Simulation summary

Bi2O3 (P31c), -3.6% biaxial strain in the (0001) plane; DFT-PBEsol; (0001) out-of-plane strain: 0.997 %
In3AlP3As (P3m1, #156), under biaxial strain of -1.5% in the (0001) plane; hybrid DFT (HSE06); (0001) out-of-plane strain: 0.794 %
Ni2PdSn2 (P3m1, #156), under biaxial strain of +1.5% in the (0001) plane; DFT (r2SCAN); (0001) out-of-plane strain: -0.831 %
2H-BaNiO3 (P63/mmc, #194), under biaxial strain of +1% in the (0001) plane; hybrid DFT (HSE06); (0001) out-of-plane strain: -0.231 %
NiTiO3 (R32, #155), under biaxial strain of -3% in the (0001) plane; DFT (r2SCAN) (remark: not the ground state); (0001) out-of-plane strain: 2.833 %
InScZnO4 (R3m, #160), under biaxial strain of -1% in the (0001) plane; DFT (r2SCAN); (0001) out-of-plane strain: 0.829 %
Fe4PtNi (P6/mmm, #191), under biaxial strain of +1% in the (0001) plane; DFT-PBEsol; (0001) out-of-plane strain: -0.352 %
NiCu2Sn4 (R-3m, #166), under biaxial strain of -4.5% in the (0001) plane; DFT (r2SCAN); (0001) out-of-plane strain: 5.001 %
InGa2TeSe2 (P3m1, #156), under biaxial strain of +2% in the (0001) plane; HSE06+D3; (0001) out-of-plane strain: -1.517 %
SnPt2SSe5 (P3m1, #156), under biaxial strain of -3.6% in the (0001) plane; HSE06+D3; (0001) out-of-plane strain: 6.224 %